Calculated properties

| compound | symmetry | system | method | remark | result |
|---|---|---|---|---|---|
| H interstitial in amorphous In-Ga-Zn-O (In:Ga:Zn = 2:1:2) | - | q = +1, hydroxyl site: O coordinated by Zn (2.02 Å), In (2.18 Å), In (2.61 Å), next O 1.67 Å away from H | DFT (r2SCAN) | a learned potential made the glass; this method's wavenumbers just missed their lab check | harmonic vibrational frequency of the O-H stretch 3208 cm^-1; O–H bond distance 0.989 Å; q_Bader(H) 0.59 e |
| gas-phase reaction TaCl2(OiPr)3 → TaCl2(OiPr)2 + OiPr | - | - | CCSD(T)//PBE0-D3(BJ) | not checked against measurements | bond strength as the dissociation enthalpy at T = 298 K 447.2 kJ/mol |
| amorphous HfO2 with 6.7 OH per nm² | - | reaction O-H* + PH2(tBu) → O-PH(tBu)* + H2 (PH2(tBu) = (tert-butyl)phosphine), 1.19 nm² cell | optB88-vdW//r2SCAN+rVV10 | not checked against measurements; one patch of a glass that a learned potential made; other bonds change too; the gaseous product is hardly bound there | reaction energy with the products still adsorbed, referenced to the separated reactants 0.52 eV |
| cubic In₂O₃ | - | H in an interstitial position, charge +1, C1 symmetry, local vibrational mode: the highest of 4, mainly a stretch of O-H | HSE06 at r2SCAN's lattice | rough, as the stretch pulls hard on its neighbours | wave number within the harmonic approximation 3379 cm^-1 |
| solid Ru(C5H4Cl)(C5H5) (C5H4Cl has SMILES Clc1cc[cH-]c1) | - | hypothetical molecular solid isotypic with the iron analogue, ordered approximant of a disordered crystal, P21/c, Z(primitive) = 8 | rev-vdW-DF2 | this method missed its lab check on differences between like compounds; this functional's sublimation energies depend on the pseudopotentials | energy of sublimation in the static-lattice approximation 88.8 kJ/mol; sublimation enthalpy at 298 K, estimated as the static lattice energy magnitude minus 2RT 83.8 kJ/mol; ΔE (crystal → unrelaxed gas-phase molecules) 90.5 kJ/mol; molecular relaxation energy (gas-phase minimum minus isolated molecule at its crystal geometry) -1.7 kJ/mol |
| Co at the Rh(111)/3C-SiC(111) coincidence interface with Si-terminated SiC | - | 1 solute per 0.75 nm², 4:3 surface unit cell match, twist angle 30°, SiC strain 0.7% and 0.7% | DFT (r2SCAN) | not checked against measurements; an idealized interface, with no sites tried inside the SiC | min E_seg vs. substitutional solute in bulk Rh (E_seg < 0: segregation favored) -0.10 eV |
| Ta | Im-3m | (001)[100] shear loading, all other σ_ij = 0 | DFT (PBEsol) | the same calculation in r2SCAN missed its lab check; the crystal gives way abruptly | theoretical shear strength at the first true-stress peak 14.9 GPa |
| H-saturated Si(100)-(2×1) dimer surface, one H per dimer atom | - | reaction Si-H* + MoO2Cl2 → Si-Cl* + MoHO2Cl (ligand's swap with surface hydrogen), A = 1.18 nm² per surface cell | transition-state theory on HSE06-D3(BJ)//r2SCAN+rVV10 | not checked against measurements | log10 of the number of barrier crossings per second per free site from the gas at 1 Torr, 100 °C -4.4; log10 of the number of barrier crossings per second per free site from the gas at 1 Torr, 200 °C -3.4; log10 of the number of barrier crossings per second per free site from the gas at 1 Torr, 300 °C -2.7; log10 of the number of barrier crossings per second per free site from the gas at 1 Torr, 400 °C -2.1; log10(k/s⁻¹) from the adsorbed state at 100 °C -0.4; log10(k/s⁻¹) from the adsorbed state at 200 °C 2.3 |
| pair of neutral B and N atoms in vacuum | - | head-on impact, CM-frame energies, lowest electronic state obtained | scalar-relativistic LDA | not checked against measurements | r_min at 1000 eV 0.1884 Å; r_min at 3000 eV 0.0969 Å |
| Lu-substituted wurtzite GaN (16.7% cation-site substitution) | - | (0001) film, +2% biaxial strain, one Ga₄₀Lu₈N₄₈ SQS | DFT (PBEsol) | not checked against measurements | lattice constant a 3.334 Å; c 5.155 Å |
| fragmentation of gaseous SiCl₃(NiPr₂) into SiCl₃ and NiPr₂⁻ upon electron capture | - | - | PBE0-D3(BJ)//ωB97X-D3(BJ) | not checked against measurements | 0 K thermochemical limit for the reaction 3.27 eV |
| unsupported 4-cation-layer slab model of the rutile (P42/mnm) TiO₂ (110) surface | - | 2×1 in-plane cell, uptake of 5 H₂O per face per 38 Å² | LDA on r2SCAN+rVV10 geometries | not checked against measurements; some molecules are loosely bound and turn easily; sensitive to the arrangement of H | absolute value of the vacuum-level discontinuity across the film 0.00 eV |
| the gas-phase dissociative electron attachment e⁻ + AlBrI → AlBr + I⁻ | - | - | r2SCAN-D4//ωB97X-D3(BJ) | not checked against measurements | 0 K thermochemical limit for the reaction -1.07 eV |
| Fd-3m Ge_(1−x)N_x with x = 0.463% (2.0×10²⁰ substitutional N atoms per cm³) | - | periodic arrangement of neutral dopant atoms, cell size and shape as in the undoped r2SCAN bulk | DFT (r2SCAN) | not checked against measurements | calculated bandgap shift caused solely by the dopants' lattice strain 0.015 eV |
| TaBr₄(a) → TaBr₃(a) + Br(a) on the Si-terminated (10-12) face of TaSi₂ | - | - | rev-vdW-DF2 | this method puts whole depositions too far uphill; the surface itself rearranges | Δ_rE for separately adsorbed species -0.55 eV |
| interstitial F in a stack of orthorhombic Hf0.5Zr0.5O2 between TiN(111) electrodes with 5.6 more O per nm² | - | 2.1 Å from the electrode's outer plane at interface 2, 6.3×10¹³ per cm² | hybrid DFT (HSE06) | one site in one model; run without spin; not checked against measurements | defect formation energy, E_F set by the metal electrode, μ from the total energy of the F₂ molecule -3.94 eV |
| reaction of adsorbed Al(N(CH₃)₂)3 with adsorbed TiF₄ to form adsorbed Al(N(CH₃)₂)3F and TiF₃ on the Al-terminated (110) surface of γ-TiAl | - | - | harmonic transition-state theory on RPBE//rev-vdW-DF2 | may include the slab's own magnetism | log10 of the site-normalized backward rate constant in s⁻¹ at unit coverages, 300 °C 9.2 |
| clean, flat (100) facet of CsCl-structured RuAl with Ru termination | - | 1×1 surface unit cell | LAK + Boltzmann transport | the same calculation in r2SCAN missed its lab check on pure metals | 1 − p, with p the Fuchs specularity parameter (0 for specular reflection) 0.031; dρ/d(1/t) per surface in the thick-film limit 0.26 μΩ cm nm; drift-momentum loss fraction 1 − p on electron scattering, as calculated before relaxation (specular = 0) 0.015; resistivity size-effect coefficient per surface, Δρ × t, thick-film limit, diffuse limit (p = 0) 8.22 μΩ cm nm |
| BH2OC(CF3)(CHC(CF3)(O)) adsorbed on Ir(211) | - | - | optB88-vdW//rev-vdW-DF2 | the same calculation in rev-vdW-DF2 missed its lab check on binding energies; a bond is so stretched that an adsorbate may be little more than its pieces; some starts fell apart, so it may be short-lived | Gibbs adsorption energy within the harmonic approximation at 200 °C and 10 Pa -1.40 eV; Gibbs adsorption energy within the harmonic approximation at 300 °C and 10 Pa -1.11 eV; Gibbs adsorption energy within the harmonic approximation at 400 °C and 10 Pa -0.82 eV |
| aqueous cleavage of the Ga-O bond of Ga(OH)2(H2O)-OGa(OH)2(H2O) (a cluster model of Ga2O3) by oxalic acid | - | plus 3 explicit H2O, etchant conc. 1 M, route beginning with attachment of the incoming group to the metal | ωB97M-V/SMD//B3LYP-D4 | this method missed its lab check; the metal has fewer neighbors than in many solids, so may react far more easily than its film; the metal may hold too few waters; ωB97M-V's barriers on metals are below measured ones; forms with a further bridge, which can be much lower, were left out | gas-phase electronic term ΔE‡_gas of the Gibbs energy of activation at 25 °C 73.3 kJ/mol; ΔΔG‡_solv (continuum model, 25 °C) -8.3 kJ/mol; zero-point energy contribution to the Gibbs free energy of activation at 25 °C -5.6 kJ/mol; thermal enthalpy contribution to ΔG‡ at 25 °C -2.6 kJ/mol; entropic contribution (−TΔS‡) to the Gibbs free energy of activation at 25 °C 3.8 kJ/mol |
| TiN(001)–amorphous HfO₂–TiN(001) junction with O added at an areal density of 5.2 nm⁻² | - | interstitial F (2.3 Å into the electrode from the electrode's outer plane; nearest its centre are F at 0.0 Å, Ti at 2.2 Å and Ti at 2.2 Å) in a stack | PBEsol on r2SCAN geometries | atoms' shifts narrowly missed their lab check; one small model of the interface; the stack has a lower, rebuilt form; includes a wider rearrangement of the stack; atoms move off their sites; a lower structure may be missing | initial-state Ti 2p BE with the defect minus that without it, for one atom 2.9 Å from the defect center -0.38 eV; defect-induced N 1s XPS binding energy shift in the initial-state approximation, averaged over the 2 atoms forming the lower-valued of 2 sets located 2.9 Å from the center of the defect 0.00 eV; mean defect-induced chemical shift of the nitrogen 1s binding energy (initial state, 3 atoms, higher-valued of 2 environments at 2.9 Å from the defect centre) 0.05 eV; mean initial-state N 1s core-electron binding energy shift (ΔCEBE) induced by the defect on 2 atoms lying 3.0 Å from its centre 0.02 eV; initial-state N 1s BE with the defect minus that without it, for one atom 3.1 Å from the defect center -0.10 eV |
| amorphous phase of InGaZnO₄ (3 K/ps quench) | - | O atom (bonded to 3 Ga at 1.83 to 2.29 Å), undefected host, quenched structure no. 1 | LAK on r2SCAN geometries | such values missed their lab check; a learned potential made the glass; the sign means little, as η is near 1 | C_Q(¹⁷O) 4.35 MHz |
| gas-phase electron-impact dissociative ionization e + SiHCl₂Br → SiHClBr⁺ + Cl + 2e | - | - | r2SCAN-D4//ωB97X-D3(BJ) | not checked against measurements | 0 K thermochemical limit for the reaction 12.38 eV |
| gas-phase DEA pathway of W(CO)₅(N₂) with W(CO)₅⁻ as the ionic fragment and N₂ as the neutral fragment | - | - | r2SCAN-D4//ωB97X-D3(BJ) | not checked against measurements | 0 K thermochemical limit for the reaction -1.26 eV |
| unimolecular decomposition of the free TeHCl cation to Cl + TeH⁺ | - | - | ωB97M-V//ωB97X-D3(BJ) | not checked against measurements | dissociation energy at 0 K 2.62 eV |
| the reaction CH3C(O)O* → CH3CO* + O* on Cu(111) | - | - | optB88-vdW//rev-vdW-DF2 | the same calculation in rev-vdW-DF2 missed its lab check | reaction barrier measured from the adsorbed reactant 1.82 eV |
| ring opening of adsorbed cyclo[C(CH₂CH₃)(O)CHCHCHCH] to CH₃CH₂C(O)CHCHCHCH* on Ni(111) | - | - | optB88-vdW//rev-vdW-DF2 | not checked against measurements | Δ_rE for separately adsorbed species -0.23 eV |
| atomic F adlayer on Si-terminated Mo₅Si₃(110) | - | in-plane cell area 1.01 nm² | RPBE//rev-vdW-DF2 | not checked against measurements; the surface itself rearranges; may be far too high, as forms that rebuild the surface were set aside | average formation energy per adsorbate with respect to F₂ gas, 16.9 adsorbates/nm² -3.14 eV |
| alpha-Al₂O₃ | - | Br incorporated on the O sublattice, M_tot = 1 μ_B at q = +4, M_tot = 2 μ_B at q = +3, metastable state at q = +3 | hybrid DFT (HSE06) | it has rearranged away from the named sites; one charge is never the lowest (negative U); the spin is unsure; an unsure charge correction | ΔQ (+4/+3) 3.50 amu^½ Å; largest atomic displacement between the +4 and +3 charge states 0.36 Å |
| the gas-phase dissociation CH2FCHF → C2H3F + F | - | parent molecule: 1,2-difluoroethyl radical | CCSD(T)//ωB97X-D3(BJ) | not checked against measurements | dissociation energy at 0 K 1.88 eV |
| Bi at the fcc Al Σ7 (321)[-111] symmetric tilt GB | - | solute on the most highly compressed Al site, 1.19 nm² of boundary per solute atom | DFT (r2SCAN) | this method missed its lab check | segregation energy relative to a substitutional site in bulk Al (negative = favorable segregation) -0.33 eV |
| a single Ru adatom on Ru(0001) with Cu in a quarter of its top layer | - | - | RPBE | not checked against measurements; the added element's arrangement is assumed | lowest-barrier direction's hop activation energy 1.271 eV |